Calculated properties

Task: estimate the HSE result for the N–Na complex (N_{O}–Na_{Mg}) in B1 MgO (q = +1, S = 1/2, approximate Cs symmetry) (remark: this charge is never the stable one).
Answer: combined contribution of all magnesium atoms to the net spin magnetisation 0.04 electrons, combined contribution of all nitrogen atoms to the net spin magnetisation 0.74 electrons, combined contribution of all sodium atoms to the net spin magnetisation 0.00 electrons and combined contribution of all oxygen atoms to the net spin magnetisation 0.22 electrons